Formula	System	Theory	Remark	VBM depth below vacuum [eV]
Sn2SSe	isolated sheet, constrained to the Ge2SSe lattice	PBE0@PBE	-	4.8
indium sulfide (InS)	isolated sheet	PBEsol+D3	-	6.5
Ge2SSe	isolated sheet, under an in-plane biaxial strain of +0.5%	DFT (PBEsol)	-	4.5
InSbSeTe2	isolated sheet, constrained to the BiSbSeTe2 lattice	DFT (PBE)	doubtful	5.5
WMoS2Se2	isolated sheet, under an in-plane biaxial strain of +1.6%	r2SCAN+rVV10	doubtful	5.5
InGaSe2	sheet	rSCAN	doubtful	6.3
ZrNCl	isolated sheet, ε_yy = +1.5%, other strain components zero, y in-plane and ⊥ shortest lattice vector	r2SCAN meta-GGA	-	7.0
GeSb2SeTe3	isolated sheet	DFT (PBE)	doubtful	5.8